First-principles data

Calculations on Ag6V2O5(AsO4)2 (space group C2/c) with r2SCAN yield a quadrupole coupling size (As) of 16.9 MHz and a highest NQR line (As) of 9.13 MHz.
With r2SCAN, we obtain for Rb2EuP4O12 (space group I-4) a quadrupole coupling size (Eu) of 53.9 MHz, a highest NQR line (Eu) of 16.2 MHz, a field gradient Vzz (P) of -8.19 ×10²¹ V/m² and a field gradient's asymmetry (P) of 0.59.
Calculations on Na2LiBi (space group P63/mmc) with r2SCAN+rVV10 yield a quadrupole coupling size (Li) of 0.196 MHz, a highest NQR line (Li) of 0.098 MHz, a field gradient Vzz (Bi) of 15.5 ×10²¹ V/m², a field gradient's asymmetry (Bi) of 0.00, a quadrupole coupling size (Bi) of 158 MHz and a highest NQR line (Bi) of 26.4 MHz.
With r2SCAN, we obtain for IrZnGa2 (space group Cmcm) a quadrupole coupling size (Ga) of 28.8 MHz and a highest NQR line (Ga) of 14.6 MHz.
Calculations on ordered SrMg1.5Cd0.5 (space group R-3m) with r2SCAN yield a quadrupole coupling size (Mg) of 0.785 MHz, a highest NQR line (Mg) of 0.212 MHz, a field gradient Vzz (Cd) of 1.07 ×10²¹ V/m² and a field gradient's asymmetry (Cd) of 0.00.
With r2SCAN, we obtain for Pd6SbAs2 (space group C2/m) a quadrupole coupling size (As) of 42.6 MHz and a highest NQR line (As) of 24.0 MHz.
Calculations on BaGaAl3 (space group I4mm) with r2SCAN yield a quadrupole coupling size (Ga) of 0.791 MHz and a highest NQR line (Ga) of 0.395 MHz.
Calculations on Pd8Al2Sb (space group C2/m) with r2SCAN yield a quadrupole coupling size (Sb) of 137 MHz and a highest NQR line (Sb) of 40.5 MHz.
With r2SCAN, we obtain for CaHf(AsO4)2 (space group C2/m) a quadrupole coupling size (Hf) of 1555 MHz, a highest NQR line (Hf) of 329 MHz, a field gradient Vzz (As) of -8.46 ×10²¹ V/m², a field gradient's asymmetry (As) of 0.03, a quadrupole coupling size (As) of 63.6 MHz and a highest NQR line (As) of 31.8 MHz.
Calculations on CaMgZnGa2 (space group I-4m2) with r2SCAN yield a quadrupole coupling size (Mg) of 3.45 MHz, a highest NQR line (Mg) of 1.03 MHz, a field gradient Vzz (Zn) of -0.94 ×10²¹ V/m², a field gradient's asymmetry (Zn) of 0.00, a quadrupole coupling size (Zn) of 2.78 MHz and a highest NQR line (Zn) of 0.835 MHz.
Calculations on Co(O2)F4 (space group P-1) with r2SCAN+U+rVV10 yield a quadrupole coupling size (O) of 7.76 MHz and a highest NQR line (O) of 2.25 MHz.
With r2SCAN, we obtain for TaPt5Cu2 (space group I4/mmm) a quadrupole coupling size (Cu) of 0.836 MHz and a highest NQR line (Cu) of 0.418 MHz.
With r2SCAN+U, we obtain for CaCo(AsO4)F (space group C2/c) a quadrupole coupling size (Co) of 93.7 MHz, a highest NQR line (Co) of 19.3 MHz, a field gradient Vzz (As) of 1.58 ×10²¹ V/m², a field gradient's asymmetry (As) of 0.42, a quadrupole coupling size (As) of 11.8 MHz and a highest NQR line (As) of 6.09 MHz.
Calculations on SrYNiSe3 (space group C2/m) with r2SCAN yield a quadrupole coupling size (Ni) of 49.6 MHz and a highest NQR line (Ni) of 24.9 MHz.
With r2SCAN+rVV10, we obtain for KZnScTe3 (space group Cmcm) a quadrupole coupling size (Zn) of 5.65 MHz, a highest NQR line (Zn) of 1.51 MHz, a field gradient Vzz (Sc) of 2.10 ×10²¹ V/m², a field gradient's asymmetry (Sc) of 0.26, a quadrupole coupling size (Sc) of 11.2 MHz and a highest NQR line (Sc) of 2.38 MHz.
With r2SCAN, we obtain for Rb2GaTe3O12 (space group R-3m) a quadrupole coupling size (Ga) of 0.386 MHz, a highest NQR line (Ga) of 0.193 MHz, a field gradient Vzz (Te) of -21.3 ×10²¹ V/m² and a field gradient's asymmetry (Te) of 0.18.
Calculations on RbKZrBr6 (space group P-31c) with r2SCAN+rVV10 yield a quadrupole coupling size (K) of 1.24 MHz, a highest NQR line (K) of 0.621 MHz, a field gradient Vzz (Zr) of -0.10 ×10²¹ V/m², a field gradient's asymmetry (Zr) of 0.00, a quadrupole coupling size (Zr) of 0.426 MHz and a highest NQR line (Zr) of 0.128 MHz.
Calculations on Ta2Nb2C3 (space group C2/m) with r2SCAN yield a quadrupole coupling size (Nb) of 37.8 MHz and a highest NQR line (Nb) of 6.30 MHz.
Calculations on Ga-1212 (Sr2YCu2GaO7) with r2SCAN yield a quadrupole coupling size (Ga) of 38.6 MHz and a highest NQR line (Ga) of 19.4 MHz.
With r2SCAN, we obtain for TiNi (nitinol) (space group Pnma) a quadrupole coupling size (Ni) of 11.9 MHz and a highest NQR line (Ni) of 6.13 MHz.
Calculations on Mg2HfRh5B2 (space group P4/mbm) with r2SCAN yield a quadrupole coupling size (Hf) of 763 MHz, a highest NQR line (Hf) of 164 MHz, a field gradient Vzz (B) of -0.25 ×10²¹ V/m², a field gradient's asymmetry (B) of 0.79, a quadrupole coupling size (B) of 0.249 MHz and a highest NQR line (B) of 0.137 MHz.
Calculations on Zr2PdGa (space group P4/mmm) with r2SCAN yield a quadrupole coupling size (Pd) of 65.4 MHz, a highest NQR line (Pd) of 19.6 MHz, a field gradient Vzz (Ga) of -6.57 ×10²¹ V/m², a field gradient's asymmetry (Ga) of 0.00, a quadrupole coupling size (Ga) of 27.2 MHz and a highest NQR line (Ga) of 13.6 MHz.
With r2SCAN+U, we obtain for K3Cu2HP4O14 (space group P-1) a quadrupole coupling size (H) of 0.032 MHz and a highest NQR line (H) of 0.026 MHz.
Calculations on Li2ZrGeTe4 (space group P2/m) with r2SCAN+rVV10 yield a quadrupole coupling size (Ge) of 8.85 MHz and a highest NQR line (Ge) of 1.47 MHz.